Simulation summary

- K3S8Sc3Zr (R-3m): r²SCAN unsigned quadrupole coupling constant (QCC) of Sc 2.12 MHz, frequency of the uppermost Sc NQR line 0.438 MHz, Zr-site Vzz 1.22 ×10²¹ V/m², Zr quadrupolar asymmetry parameter ηQ 0.00, unsigned quadrupole coupling constant (QCC) of Zr 5.18 MHz, frequency of the uppermost Zr NQR line 1.55 MHz